First-principles data

HSE06 ΔSCF on r²SCAN+rVV10 geometries predicts that a surface Si atom (bonded to O, Si and Ge, and to C of the adsorbate; 1.5 Å below the adsorbate-free surface's top heavy atom) beside reacted hexafluorobutadiene (inserted into a surface Ge-Si bond) on Si0.5Ge0.5(100) passivated with OH on the Si end and H on the Ge end of every dimer, switching sides from one dimer to the next in the row (coverage 0.82 per nm²) (remark: its lab check passed, but had no case like this; one random arrangement of the alloy; other products may be lower) has a core-level Si 2p3/2 binding energy (from the vacuum level of the adsorbate-free surface, calibrated to one measured line) of 105.05 eV and a core-level Si 2p3/2 binding-energy shift (relative to the substrate's own line) of 1.31 eV. r²SCAN ΔSCF on r²SCAN+rVV10 geometries predicts that a Si atom (in Cl5Si2; bonded to 3 Cl and Si) of the adsorbed product of the step O-H* + Si2Cl6 → O-Si(SiCl3)Cl2* + HCl (SiCl3 = trichlorosilyl) on hydroxyl-covered β-Ga2O3(010) slab with 5.8 terminal and 5.8 bridging OH per nm² of surface (coverage 0.73 per nm²) (remark: its lab check passed, but had no case like this; the product may have lower forms) has a core-level Si 2p3/2 binding energy (from the vacuum level of the adsorbate-free surface, calibrated to one measured line) of 107.63 eV. HSE06 ΔSCF on r²SCAN+rVV10 geometries predicts that a surface Si atom (bonded to 3 O, and to O of the adsorbate; 1.6 Å below the adsorbate-free surface's top heavy atom) beside reacted Hf(OiPr)4 (split into C9H21HfO3 (on O) and C3H7O (on Si)) on amorphous SiO2 with 4.1 OH per nm² (coverage 0.34 per nm²) (remark: its lab check passed, but had no case like this; one small patch, and a learned potential made the glass; the surface is metastable, as it has a lower form; other products may be lower) has a core-level Si 2p3/2 binding energy (from the vacuum level of the adsorbate-free surface, calibrated to one measured line) of 108.86 eV and a core-level Si 2p3/2 binding-energy shift (relative to the substrate's own line) of -0.05 eV. r²SCAN ΔSCF on r²SCAN+rVV10 geometries predicts that a surface Si atom (bonded to 2 Si and 4 Ti, and to O of the adsorbate; 0.1 Å below the adsorbate-free surface's top heavy atom) beside reacted SO2 (split into 2 × O (on Si and Ti) and S (on Si and Ti)) on bare C54-TiSi2(001) (coverage 0.64 per nm²) (remark: its lab check passed, but had no case like this; the thin slab distorts; the surface is metastable, as it has a lower form; other products may be lower) has a core-level Si 2p3/2 binding energy (from the Fermi level, calibrated to one measured line) of 99.87 eV, a core-level Si 2p3/2 binding-energy shift (relative to the substrate's own line) of 0.89 eV, an initial-state part of the Si 2p3/2 shift (relative to the substrate's own line) of 0.87 eV and a final-state (screening) part of the Si 2p3/2 shift (relative to the substrate's own line) of 0.02 eV. PBEsol ΔSCF on r²SCAN+rVV10 geometries predicts that a Si atom (bonded to H, and to 3 W of the surface) of intact adsorbed Si2H6 on pristine W(110) (coverage 0.88 per nm²) (remark: its lab check passed, but had no case like this; partly dissociated, with a bond stretched by over 18%; at best metastable, as a reacted form is lower) has a core-level Si 2p3/2 binding energy (from the Fermi level, calibrated to one measured line) of 100.03 eV. r²SCAN ΔSCF on r²SCAN+rVV10 geometries gives a surface Si atom (bonded to 3 O, and to O of the adsorbate; 1.9 Å below the adsorbate-free surface's top heavy atom) beside reacted CF3COOH (inserted into a surface Si-N bond) on amorphous Si2N2O terminated with 1.7 NH2, 3.4 OH and 3.4 NH per nm² (coverage 0.85 per nm²) (remark: its lab check passed, but had no case like this; one small patch, and a learned potential made the glass; the surface is metastable, as it has a lower form; other products may be lower) a core-level Si 2p3/2 binding energy (from the vacuum level of the adsorbate-free surface, calibrated to one measured line) of 107.51 eV, a core-level Si 2p3/2 binding-energy shift (relative to the substrate's own line) of 0.84 eV, an initial-state part of the Si 2p3/2 shift (relative to the substrate's own line) of 0.40 eV and a final-state (screening) part of the Si 2p3/2 shift (relative to the substrate's own line) of 0.44 eV. r²SCAN ΔSCF on r²SCAN+rVV10 geometries gives a surface Si atom (bonded to 3 N, and to N of the adsorbate; 0.4 Å above the adsorbate-free surface's top heavy atom) beside reacted aniline (split into C6H6N (on Si) and H (on N)) on pristine β-Si3N4(10-10) (coverage 0.76 per nm²) (remark: its lab check passed, but had no case like this; other products may be lower) a core-level Si 2p3/2 binding energy (from the vacuum level of the adsorbate-free surface, calibrated to one measured line) of 107.70 eV, a core-level Si 2p3/2 binding-energy shift (relative to the substrate's own line) of 0.31 eV, an initial-state part of the Si 2p3/2 shift (relative to the substrate's own line) of 0.20 eV and a final-state (screening) part of the Si 2p3/2 shift (relative to the substrate's own line) of 0.11 eV. HSE06 ΔSCF on r²SCAN+rVV10 geometries gives a Si atom (in C4H10O2Si; bonded to 2 O, and to 2 O of the surface) of the adsorbed product of the step O-H* + O-Si(OEt)3* → (O)2Si(OEt)2* + EtOH (earlier: Si(OEt)4 binds at O-H and loses OEt as EtOH) on hydroxylated α-Al2O3(0001) surface with 15.3 bridging OH groups per nm² (coverage 0.73 per nm²) (remark: its lab check passed, but had no case like this; the product may have lower forms) a core-level Si 2p3/2 binding energy (from the vacuum level of the adsorbate-free surface, calibrated to one measured line) of 106.43 eV. PBEsol ΔSCF on r²SCAN+rVV10 geometries gives a Si atom (in ClH2Si; bonded to 2 H and Cl, and to O of the surface) of the adsorbed product of the step O-H* + SiH2Cl2 → O-SiH2Cl* + HCl on Ge(100)-(2×1), with one OH and one H on each dimer, and every OH on the same side of the row (coverage 0.78 per nm²) (remark: its lab check passed, but had no case like this; the product may have lower forms) a core-level Si 2p3/2 binding energy (from the vacuum level of the adsorbate-free surface, calibrated to one measured line) of 106.51 eV. RPBE ΔSCF on r²SCAN+rVV10 geometries predicts that a Si atom (bonded to 3 O and C) of intact adsorbed (3-aminopropyl)triethoxysilane on pristine Cu(111) (coverage 0.67 per nm²) (remark: its lab check passed, but had no case like this; the hole is probably overscreened in this small cell) has a core-level Si 2p3/2 binding energy (from the Fermi level, calibrated to one measured line) of 101.87 eV. RPBE ΔSCF on r²SCAN+rVV10 geometries predicts that a Si atom (in C3H9Si; bonded to 3 C, and to N of the surface) of the adsorbed product of the step SiMe3(NHSiMe3) → SiMe3* + NHSiMe3* on clean (100) surface of TiN (coverage 0.86 per nm²) (remark: its lab check passed, but had no case like this; the program warned about the relaxation's electronic state; the product may have lower forms; the hole is probably overscreened in this small cell) has a core-level Si 2p3/2 binding energy (from the Fermi level, calibrated to one measured line) of 101.59 eV. r²SCAN ΔSCF on r²SCAN+rVV10 geometries predicts that a surface Si atom (bonded to 4 Co and 3 Si, and to Hf of the adsorbate; 1.5 Å below the adsorbate-free surface's top heavy atom) beside reacted HfI4 (split into HfI3 (on Co and Si) and I (on Co and Si)) on CoSi2(111) (bare, Si-Co-Si termination) (coverage 0.91 per nm²) (remark: its lab check passed, but had no case like this; other products may be lower) has a core-level Si 2p3/2 binding energy (from the Fermi level, calibrated to one measured line) of 99.31 eV, a core-level Si 2p3/2 binding-energy shift (relative to the substrate's own line) of -0.08 eV, an initial-state part of the Si 2p3/2 shift (relative to the substrate's own line) of -0.02 eV and a final-state (screening) part of the Si 2p3/2 shift (relative to the substrate's own line) of -0.06 eV. RPBE ΔSCF on r²SCAN+rVV10 geometries predicts that a Si atom (bonded to 3 H and N, and to N of the surface) of intact adsorbed trisilylamine on distorted cubic TaN(100) without adsorbates (coverage 0.65 per nm²) (remark: its lab check passed, but had no case like this; the thin slab distorts; the surface is metastable, as it has a lower form; the slab is probably too thin, so it may be 0.4 eV off; at best metastable, as a reacted form is lower; a bond of the surface opens) has a core-level Si 2p3/2 binding energy (from the Fermi level, calibrated to one measured line) of 101.84 eV. RPBE ΔSCF on r²SCAN+rVV10 geometries predicts that a Si atom (bonded to 4 Br, and to O of the surface) of intact adsorbed SiBr4 on Ru(0001)-(2×2) with 0.25 ML of O in hcp sites (coverage 0.99 per nm²) (remark: its lab check passed, but had no case like this; at best metastable, as a reacted form is lower) has a core-level Si 2p3/2 binding energy (from the Fermi level, calibrated to one measured line) of 101.98 eV. HSE06 ΔSCF on r²SCAN+rVV10 geometries gives a surface Si atom (bonded to 4 Si, and to Co of the adsorbate; 1.3 Å below the adsorbate-free surface's top heavy atom) beside the adsorbed product of the step Si-H* + CoCp(CO)2 → Si-Co(CO)2* + CpH on Si(100)-(2×1) with two H atoms per dimer, one at each end (coverage 0.85 per nm²) (remark: its lab check passed, but had no case like this; the product may have lower forms) a core-level Si 2p3/2 binding energy (from the vacuum level of the adsorbate-free surface, calibrated to one measured line) of 103.92 eV and a core-level Si 2p3/2 binding-energy shift (relative to the substrate's own line) of 0.01 eV. r²SCAN ΔSCF on r²SCAN+rVV10 geometries gives a Si atom (in Cl3Si; bonded to 3 Cl, and to Ti of the surface) of the adsorbed product of the step Si2Cl6 → SiCl3* + SiCl3* (SiCl3 = trichlorosilyl) on clean (110) face of TiO2 in the rutile structure (coverage 0.87 per nm²) (remark: its lab check passed, but had no case like this; the product may have lower forms) a core-level Si 2p3/2 binding energy (from the vacuum level of the adsorbate-free surface, calibrated to one measured line) of 106.99 eV.